Calculated properties

niobium nitride (NbN) (P-62m, No. 189) was studied in r2SCAN, where its calculated band gap equals 0.0 eV. As measured, NbN (δ, cubic, Fm-3m) has a band gap of 0 eV (a metal, no gap).
Hg2I3Br (Cm) was studied in HSE06, where its calculated band gap equals 2.7 eV.
Within HSE06, Sc17TiIr6O36 (P1, No. 1) is found to have a calculated band gap of 2.5 eV.
Rb4HgSe3 (Cc) was studied in an optimally tuned hybrid with spin-orbit coupling, where its calculated band gap equals 3.4 eV.
Within HSE06, MgHg2Cd2Se5 (I-4m2) is found to have a calculated band gap of 1.0 eV.
Tm2O2(CN2) (P-3m1) was studied in HSE06 (remark: 4f levels left out), where its calculated band gap equals 5.3 eV.
Within r2SCAN, Pd5Pt5In2 (C2/m, No. 12) is found to have a calculated band gap of 0.0 eV.
Hg2CdTe3 (Cc, No. 9) was studied in HSE06, where its calculated band gap equals 0.5 eV.